A neutral rubidium interstitial (Rbᵢ) in Cl6 K1 Rb1 Ti1 (F4̄3m, No. 216) (36-atom cell, from the pure elements) was studied in PBEsol, where its formation enthalpy equals -1.0 eV. Within PBE+D3(BJ), Hf1 Se2 Sn1 Te2 (Pm, No. 6) is found to have a lattice parameter a of 6.452 Å, a length of lattice vector b of 3.793 Å, a cell length c of 6.963 Å, a density of 6.923 g/cc, an avg. NN distance rNN of 2.744 Å and a β (conventional cell) of 90.59 °. Within PBE, a neutral tellurium-on-antimony antisite (TeSb) in Li3 Sb1 Te4 (P4̄3m, No. 215) (32-atom cell) is found to have a total magnetic moment per cell of 0.996 Bohr magnetons and a highest spin magnetic moment among all atomic sites of 0.109 Bohr magnetons. A neutral C-on-N antisite in CaCN2 (R-3m) (32-atom cell) was studied in PBE, where its average outward relaxation of the first-neighbor shell around the defect equals 0.107 Å and its largest host-atom relaxation distance equals 0.114 Å. Within PBEsol, Si2CGe (Pmm2) is found to have an electronic DOS in a window of about ±0.4 eV centered on the Fermi energy of 0.146 states/eV per atom. a (010)-oriented Hf1 N3 Zr2 surface (C2/m, No. 12) (9.6 Å film) was studied in PBEsol, where its avg. NN distance rNN equals 2.184 Å, its geometric slab thickness excluding atomic radii equals 7.870 Å and its shortest interatomic distance d_min equals 2.116 Å. A sheet of Bi3 Sb1 Se2 Te4 (Cm, No. 8) (2 layers) was studied in PBE+D3(BJ), where its avg. NN distance rNN equals 2.981 Å, its separation of the outermost nuclei along the surface normal equals 17.30 Å and its mean interlayer distance equals 9.903 Å. Aluminum replacing indium (AlIn) in In1 Sn1 (Pm3̄m, No. 221) (1 in 16) was studied in PBEsol (remark: doubtful), where its electronic DOS in a window of about ±0.4 eV centered on the Fermi energy equals 0.430 states/eV per atom. zinc blende BSb was studied in PBE, where its lattice parameter a equals 5.273 Å, its density equals 6.008 g/cc, its avg. NN distance rNN equals 2.283 Å and its mean interatomic distance between boron and its 4 nearest neighbouring atoms equals 2.283 Å. A neutral tungsten-on-selenium antisite (WSe) (site 3 of 3) in S1 Se3 W2 (P3m1, No. 156) (24-atom cell) was studied in rev-vdW-DF2, where its average outward relaxation of the first-neighbor shell around the defect equals -0.088 Å and its largest host-atom relaxation distance equals 0.088 Å. The (0001) surface of rhombohedral Sb (R-3m) (14.7 Å film) was studied in LDA (remark: doubtful), where its electronic DOS in a window of about ±0.2 eV centered on the Fermi energy equals 0.104 states/eV per atom. Within r2SCAN, Cd4 Hg1 Se2 Te3 (Imm2, No. 44) is found to have a direction-averaged hole mass mh (harmonic mean) of 0.157 m_0 and an E_mix (ref. Cd₄HgTe₅ and Cd₄HgSe₅, both Imm2) of 11.95 meV atom⁻¹. Zirconium replacing indium (ZrIn) in Cd1 In1 O4 Sc1 (R3m, No. 160) (1 in 4) was studied in LDA, where its calculated maximum bandgap in the neighbourhood of the Fermi energy equals 1.574 eV and its calculated electronic gap between occupied and empty levels equals 0.000 eV. Within PBE, a (100)-oriented D022 VPt₃ surface (I4/mmm, No. 139) (7.7 Å film) is found to have an electron work function of 5.1 eV. A neutral lithium interstitial defect (Liᵢ) in willemite-II Si₃N₄ (28-atom cell) was studied in revPBE, where its calculated maximum bandgap in the neighbourhood of the Fermi energy equals 2.682 eV and its calculated electronic gap between occupied and empty levels equals 0.000 eV. As measured, undoped Si3N4 (amorphous) has a band gap of 5.0 eV (stoichiometric). Hg1 O8 S2 Zn1 (Pm, No. 6) was studied in PW91 (remark: doubtful), where its direction-averaged hole mass mh (harmonic mean) equals 1.652 m_0. Ge1 Si2 Sn1 (P4̄m2, No. 115) was studied in vdW-DF-cx, where its calculated electronic gap between occupied and empty levels equals 0.141 eV. Within PBEsol, a (110)-oriented N1 Ti1 surface (9.0 Å film) is found to have an electron work function of 3.2 eV. When N1 Ti1 (Fm-3m) is measured, the work function is 4.5 eV. Within SevenNet-l3i5 (machine-learned potential), Ga5N2PSbAs (Cm) is found to have a cell volume per atom of 18 Å³/atom. Within PBE, a (112̄0)-oriented As2 Ga4 In1 P3 surface (R3m, No. 160) (4.0 Å film) is found to have an electron affinity (EA) of 3.5 eV. Nitrogen replacing oxygen (NO) in wurtzite MgO (2.78% N) was studied in HSE06, where its calculated electronic gap between occupied and empty levels equals 2.614 eV, its total magnetic moment per cell equals 1 Bohr magnetons and its highest spin magnetic moment among all atomic sites equals 0.535 Bohr magnetons. a (001)-oriented tetragonal γ-LiAlO₂ surface (4.7 Å film) was studied in PBE0@PBE, where its electron affinity (EA) equals 1.9 eV. a (010)-oriented Al3 Cu2 surface (C2/m, No. 12) (17.5 Å film) was studied in PBEsol, where its electron work function equals 4.1 eV. Within PBEsol, a sheet of Al2 Ga1 In3 Se4 Te2 (remark: doubtful) is found to have an E_vac − E_VBM of 5.5 eV. Within PBE, a (0001)-oriented Ir2 Ru1 surface (P3̄m1, No. 164) (13.4 Å film) is found to have an electron work function of 5.3 eV. The (0001) surface of Sc2O3 (P-3m1) (11.1 Å film) was studied in PBE, where its electron affinity (EA) equals 3.1 eV. Within r2SCAN, chlorine replacing oxygen (Cl_{O}) (site 1 of 3) in O8 Ti1 V3 (Cmmm, No. 65) (1 in 16) (remark: doubtful: it includes the strain energy of another functional's geometry) is found to have a substitution energy of 1.9 eV. A sheet of Hf1 S2 Se2 Sn1 was studied in RPBE, where its E_vac − E_VBM equals 6.1 eV. chalcopyrite ZnGeP₂ was studied in HSEsol, where its calculated energy band gap equals 1.9 eV. In the lab, ZnGeP2 (I-42d) shows a band gap of 2.2 eV (chalcopyrite, 298 K). Within MACE-MPA-0 (machine-learned potential), Ge1 Ni1 Pt1 Si1 (Pmn2₁, No. 31) is found to have a lowest optical phonon frequency at Γ (imaginary shown as negative) of 64.37 cm-1. Within PBEsol, a (112̄0)-oriented As1 Ga2 Sb1 surface (R3m, No. 160) (10.4 Å film) is found to have an E_vac − E_VBM of 4.7 eV. Al1 Co4 O8 Si1 (F4̄3m, No. 216) was studied in PBEsol, where its net magnetic moment μ equals 0.9 μ_B/atom.